First-principles data

InGaZnO4 in the amorphous state, O atom (bonded to 1 In and 3 Zn; 3.26 Å from the defect) at interstitial H (charge -1; as a hydroxyl; nearest metals Zn at 2.3 Å, In at 2.4 Å, Zn at 2.4 Å, Zn at 2.5 Å and Zn at 2.8 Å) by HSE06 on r²SCAN geometries (remark: such values missed their lab check; a learned potential made the glass; it may ionize in a larger cell; metals trap two of the electrons, and in HSE06 such forms are almost never as stable as charge +1; includes a lasting rearrangement of the glass; the sign means little, as η is near 1) => oxygen-17 quadrupolar coupling C_Q 2.72 MHz